DFT results

## bare (111) slab of bixbyite-phase In₂O₃, surface In atom (bonded to 5 O, and to Cl of the adsorbate; 0.9 Å below the adsorbate-free surface's top heavy atom; one of 2 alike) beside reacted Cl2 (split into Cl (on O) and Cl (on In)), surface coverage 0.56 nm⁻²
r²SCAN+rVV10 results
remark: other products may be lower
shortest bond length In-O: 2.11 Å
longest bond length In-O: 2.32 Å
bond length In-Cl (to the adsorbate): 2.63 Å